Simulation summary

GGA-PBEsol gives cubic LiLa$_{2}$Pb in Fm$\bar{3}$m a logarithmically averaged phonon energy ħω_log of 6.3 meV, a defect-free London length λ$_{L}$ of 94 nm, an intrinsic coherence length ξ$_{0}$ of 1643 nm, a λ⟨ω²⟩ of 57 meV² and a B$_{c}$(0 K) of 2 mT.
r2SCAN, for the best-conducting or the mean polarisation predicts that tetragonal NbSiTe in P4/nmm has a lowest plasmon energy (best-conducting or mean polarization) of 19.02 eV.
GGA-PBEsol predicts that hexagonal HfIrGe in P$\bar{6}$2m has a net magnetic moment μ of 0.00 μB per atom.
r²SCAN gives Al2SnS4 in I422 a highest hole effective mass in any crystal direction of 1.42 m_e, an energy separation between the highest and second-highest valence bands at the VBM k-point of 0.34 eV, a smallest vertical gap to the next band up among states near the conduction band edge of 0.68 eV and a smallest energy separation to the next band among states near the valence band maximum of 0.31 eV.
GGA-PBEsol predicts that tetragonal CaNi$_{2}$Si$_{2}$ in I4/mmm has a net magnetic moment μ of 0.00 μB per atom.
r2SCAN+D4 gives trigonal Sb$_{4}$Br$_{3}$ in P$\bar{3}$ a smallest energy separation to the next band among states near the valence band maximum of 0.00 eV, a smallest principal effective mass of holes of 0.37 m_e, a highest hole effective mass in any crystal direction of 10.36 m_e, an energy separation between the highest and second-highest valence bands at the VBM k-point of 0.00 eV and an average in-plane hole effective mass of 0.37 m_e.
r2SCAN+rVV10 gives K2YInCl6 in Fm-3m an E$_{f}$ of -2.10 eV/atom.
r2SCAN+rVV10, from the Fermi surface gives trigonal ZrAl$_{4}$C$_{4}$ in P$\bar{3}$m1 an average plasma frequency ω$_{p}$ of 0.78 eV.
r²SCAN predicts that TlSbTe2 in R-3m has a net magnetic moment μ of 0.00 μB per atom.
r²SCAN predicts that Ba2N in P-31m has a calculated density of 5.25 g/cm^3, an energy relative to competing phases of 190 meV atom⁻¹, a crystal binding energy relative to isolated atoms of 3.35 eV/atom and a N(E$_{F}$) of 0.06 per eV per atom.
r²SCAN gives rhombohedral NiSi$_{4}$ in R$\bar{3}$m (spin-unpolarized) a cell volume per atom of 15.4 Å³ per atom.
HSE predicts that monoclinic KTeO$_{2}$F in P2$_{1}$/m has a calculated minimum direct energy gap of 4.46 eV.
Boltzmann equation in PET-MAD, on a structure that the potential relaxed and DFT didn't gives monoclinic Na$_{2}$LiCu$_{3}$N$_{2}$ in C2/m (temperature: 300) a proportion of lattice thermal conductivity due to interband phonon tunnelling at 300 K (Boltzmann transport, machine-learned interatomic potential) of 11 %, a four-phonon scattering fraction for heat-carrying phonons at 300 K (BTE, MLIP) of 17 % and a phonon mean free path at which the normalized cumulative κ$_{L}$ reaches 0.5 (BTE with an MLFF, T = 300 K) of 7.7 nm.
HSE predicts that monoclinic LaBiCu$_{2}$S$_{4}$ in Pm has a calculated minimum direct energy gap of 1.87 eV.
r²SCAN gives tetragonal LiFeP in P4/nmm a calculated density of 3.70 g/cm^3, an energy relative to competing phases of -35 meV atom⁻¹, a crystal binding energy relative to isolated atoms of 3.81 eV/atom and a N(E$_{F}$) of 0.11 per eV per atom.
r²SCAN predicts that tetragonal Li$_{2}$Cd$_{3}$SnSb$_{4}$ in P4/mmm has a planar-surface α$_{s}$ of 13 %, a −ε′/ε″ (633 nm) of 2.21, a power reflection coefficient at 633 nm of 87 %, a daylight transmittance at a film thickness of 10 nm of 21 %, a 633 nm reflectivity contrast between light polarizations of 10 points and an ω$_{p}$,mid/ω$_{p}$,max (principal values) of 1.
r²SCAN gives trigonal Cs$_{2}$PtC$_{2}$ in P$\bar{3}$m1 a net magnetic moment μ of 0.00 μB per atom.
r²SCAN predicts that trigonal LiCuThI$_{6}$ in P3 has a highest hole effective mass in any crystal direction of 22.36 m_e, a hole density-of-states effective mass of 4.22 m_e, an energy separation between the highest and second-highest valence bands at the VBM k-point of 0.01 eV, a smallest energy separation to the next band among states near the valence band maximum of 0.00 eV and an average in-plane hole effective mass of 1.44 m_e.
DD-RSH-CAM gives tetragonal Li$_{2}$MgH$_{4}$ in I4/mmm a calculated band gap E$_{g}$ of 5.86 eV.
r2SCAN+rVV10 gives hexagonal YGe$_{2}$Br$_{6}$F in P$\bar{6}$m2 a cell volume per atom of 30.1 Å³ per atom.
r2SCAN+rVV10 gives hexagonal ThPdIn in P$\bar{6}$2m a current spin polarization P (majority minus minority) of 0.0 %, an rms electron velocity at the Fermi level of 3.78 10⁵ m/s, a lowest Drude plasma frequency in any crystal direction of 2.45 eV, a resistivity–MFP product of 24.5 10⁻¹⁶ Ω m², a ρλ along the best axis of 16.1 10⁻¹⁶ Ω m² and a ρλ along the worst axis of 33.2 10⁻¹⁶ Ω m².
r2SCAN+rVV10 predicts that CaTeCl6 in R-3, no. 148 has an E$_{f}$ of -1.50 eV/atom.
Boltzmann equation in PET-MAD, on a structure that the potential relaxed and DFT didn't predicts that orthorhombic AgGaO$_{2}$ (silver gallate) in Pna2$_{1}$ (temperature: 300) has a proportion of lattice thermal conductivity due to interband phonon tunnelling at 300 K (Boltzmann transport, machine-learned interatomic potential) of 33 %, a four-phonon scattering fraction for heat-carrying phonons at 300 K (BTE, MLIP) of 25 % and a phonon mean free path at which the normalized cumulative κ$_{L}$ reaches 0.5 (BTE with an MLFF, T = 300 K) of 2.3 nm.
r2SCAN+rVV10 gives orthorhombic K$_{2}$CuBi in Cmcm an E$_{f}$ of -0.29 eV/atom.